## B2FeRh5Ti2 (#127)
r²SCAN results
formation enthalpy: -0.6 eV atom⁻¹

## F11K3Li2Ti2 (#71)
r2SCAN+U results
formation enthalpy: -3.4 eV atom⁻¹

## Ge2MoO7 (P1)
r²SCAN results
formation enthalpy: -1.8 eV atom⁻¹

## Fe2GeIn2O10PTh4 (#99)
r2SCANh results
formation enthalpy: -2.8 eV atom⁻¹

## Hf4La3N3 (#147)
r²SCAN results
formation enthalpy: -1.1 eV atom⁻¹

## CoMoP4 (#4), no spin
r2SCAN+rVV10 results
formation enthalpy: -0.5 eV atom⁻¹

## FeCN3H6S2 (C2/c)
r2SCAN+rVV10 results
formation enthalpy: -0.4 eV atom⁻¹

## GeO8Zr3 (#215)
HSE06 results
formation enthalpy: -3.1 eV atom⁻¹

## Mn2O5Sn2 (#2)
r2SCAN+U+rVV10 results
formation enthalpy: -1.9 eV atom⁻¹

## CuZn2AlTe4 (I-42m)
r²SCAN results
formation enthalpy: -0.5 eV atom⁻¹

## Mo7Si3 (#1)
r²SCAN results
formation enthalpy: -0.3 eV atom⁻¹

## BCoNi2 (#62)
PBEsol results
formation enthalpy: -0.2 eV atom⁻¹

## Cu2O5Ru2 (#1)
r²SCAN results
formation enthalpy: -0.9 eV atom⁻¹

## Au2SiTe5W (#2)
r2SCAN+rVV10 results
formation enthalpy: 0.0 eV atom⁻¹

## Mg4HgO5 (R-3m)
r2SCAN+rVV10 results
formation enthalpy: -2.5 eV atom⁻¹

## Li6MnO4 (#137)
HSE06 results
formation enthalpy: -1.9 eV atom⁻¹